monoclinic Hf₀.₅Zr₀.₅O₂ (P21/c) alloyed with Ce at 6.25% of the metal sites (epitaxial constraint: polar phase (001), biaxial strain +2%, orientation of lowest energy for this phase, 1 SQS, Hf₁₅Zr₁₅Ce₂O₆₄) was studied in r2SCAN+rVV10, where its mean Born dynamical charge of Ce equals 5.46 e, its mean Born dynamical charge of Hf equals 5.22 e, its mean Born dynamical charge of Zr equals 5.28 e and its mean Born dynamical charge of O equals -2.63 e.